DFT results

* trigonal CsSrYBr₆ (P3̄1c, No. 163): r2SCAN+rVV10 energy above hull 51 meV/atom, cohesive energy 3.97 eV/atom, density 3.51 g/cm³